Crystal	Space group	Theory	Formation energy [eV/atom]
ZrSnS4	P-3m1, No. 164	rVV10	-1.10
SrLuFe4O7	Cc, No. 9	PBE+U	-2.27